First-principles data

| Compound | System | Functional | Remark | Result |
|---|---|---|---|---|
| Mo/O-terminated diamond(111) interface | - | r2SCAN with HSE06 band edges | this method failed its lab check | Schottky barrier to the conduction band 2.88 eV; Schottky barrier to the valence band 2.42 eV |
| Fm3̄m NiSi₂(111)/Pnma BaSi₂O₅(100) | - | r2SCAN+rVV10 | this method failed a lab check: work of separation | interfacial work of separation 0.25 J/m2 |
| interface of Sr₀.₅Pb₀.₅SnO₃ with SrSnO₃ on Sr₀.₅Pb₀.₅SnO₃(001) | - | a dielectric-dependent hybrid + spin-orbit coupling | this method failed a lab check: barrier for electrons | Ec(SrSnO₃) - Ec(Sr₀.₅Pb₀.₅SnO₃) -0.128 eV |
| P-3m1 Ta2C(10-10) on P63/mmc VP(10-10) | - | r2SCAN+rVV10 | - | interfacial work of separation 3.93 J/m2; shortest nearest-neighbour distance across the interface 2.27 Å; work function of Ta₂C minus that of VP -0.72 eV |
| I4/mmm La₂BiO₂(103)/Pm3̄m Pd₃Sn(110) | - | r2SCAN+rVV10 | - | interfacial work of separation 1.77 J/m2; shortest nearest-neighbour distance across the interface 2.20 Å; work function of La₂BiO₂ minus that of Pd₃Sn -0.89 eV |
| I4̄2d AgAlS₂(101)/I4̄2d ZnGeP₂(101), coincidence cell 3 | - | r2SCAN+rVV10 with HSE06 band edges | this method missed its lab check | Ev(AgAlS₂) - Ev(ZnGeP₂) -0.68 eV; Ec(AgAlS₂) - Ec(ZnGeP₂) 0.64 eV |
| Ge with an a-Hf₀.₉Mg₀.₁O₁.₉ overlayer | - | dielectric-dependent PBE0 | a learned potential made the glass; this method failed its lab check | calculated insulator band gap 5.992 eV |
| Hf/BP(001) interface | - | r2SCAN with HSE06 band edges | this method failed a lab check: a barrier's change between two contacts on one III–V crystal; this method failed a lab check: a barrier's change between two nitrides or other such compounds on Si or Ge | Schottky barrier to the conduction band 0.57 eV; Schottky barrier to the valence band 1.38 eV |
| Pm3̄m PbTiO₃(100)/P6₃/mmc GaSe(0001) | - | r2SCAN+rVV10 | - | interfacial work of separation 0.33 J/m2; shortest nearest-neighbour distance across the interface 3.15 Å; interface dipole potential step ΔV 0.12 eV |
| Fm3̄m Th(110)/F4̄3m LuNiSb(110) | - | r2SCAN+rVV10 | - | shortest nearest-neighbour distance across the interface 2.80 Å; interface dipole potential step ΔV -0.52 eV |
| RhSb/Ge(001) interface | - | r2SCAN with HSE06 band edges | this method failed its lab check | Schottky barrier to the conduction band 0.69 eV; Schottky barrier to the valence band -0.04 eV |
| Na solute in Ru | - | r²SCAN | - | dγ_SF/dc -52.553 mJ/m² per at.%; stacking-fault formation energy per unit area in the pure metal 702.062 mJ/m²; lattice volume expansion per solute atom 3.106 Å^3 |
| F4̄3m CuBr(110)/P4̄m2 Ga₂AsP(100) [zincblende (110)], coincidence cell 3 | - | r2SCAN+rVV10 | - | interfacial work of separation 0.72 J/m2; smallest atom-to-atom distance between the two slabs 2.16 Å; interfacial dipole shift 0.03 eV |
| Pm3̄m CsBr(110)/I4₁/a SrAu₂O₄(100) | - | r2SCAN+rVV10 with HSE06 band edges | - | Ev(CsBr) - Ev(SrAu₂O₄) 0.05 eV; Ec(CsBr) - Ec(SrAu₂O₄) 2.49 eV |
| Pnnm NiSb₂(101)/Fm3̄m CaS(100) | - | r2SCAN+rVV10 | this method failed a lab check: work of separation | interfacial work of separation 0.41 J/m2 |
| P6/mmm SrPd5(0001) on P63/mmc Na3Sb(0001) | - | r2SCAN+rVV10 | - | shortest nearest-neighbour distance across the interface 2.80 Å; interface dipole potential step ΔV 3.22 eV |
| Sr/AlP(110) interface | - | r²SCAN | - | interface energy E_int -0.93 J/m2 |
| Pm-3m ZrIr3(110) on Cmcm SrSn(111) | - | r2SCAN+rVV10 | - | interfacial work of separation 3.15 J/m2; shortest nearest-neighbour distance across the interface 2.59 Å; work function of ZrIr₃ minus that of SrSn 1.37 eV |
| P63/mmc Sm(0001) on Immm RbO(011) | - | r2SCAN+rVV10 | this method failed a lab check: work of separation | interfacial work of separation 0.27 J/m2 |
| VNi₂Ga/6H-SiC(0001̄) interface | - | r2SCAN with HSE06 band edges | this method failed its lab check | Schottky barrier to the conduction band 1.25 eV; Schottky barrier to the valence band 1.66 eV |
| interfacial indium impurity on silicon lattice sites, ScSi(010) on Si(001) | 1.69·10¹⁴ at./cm² | HSE06 | a nearly equal site gives another shift; a lone dopant may differ; an idealized interface; the same calculation in r2SCAN failed its lab check | energy on the substitutional site in the interior of Si relative to the main interface site 1.13 eV; relative energy (Si site in the 3rd Si atomic layer vs. main interface site) 0.10 eV; energy at the substitutional site in the second Si atomic layer relative to the main interface site 0.00 eV; relative energy (Si site in bulk-like ScSi vs. main interface site) 0.90 eV |
| SiGe with an a-HfO₁.₂₂N₀.₅₂ overlayer | - | dielectric-dependent PBE0 | a learned potential made the glass; this method failed its lab check | calculated insulator band gap 4.308 eV |
| Rh(111) on ZrO2(100) (polar orthorhombic hafnia structure) | - | r2SCAN+rVV10 | - | interfacial separation 1.69 Å |
| F4̄3m InSb(110)/Immm LiC(101) | - | r2SCAN+rVV10 with HSE06 band edges | - | Ev(InSb) - Ev(LiC) 1.75 eV; Ec(InSb) - Ec(LiC) -2.80 eV |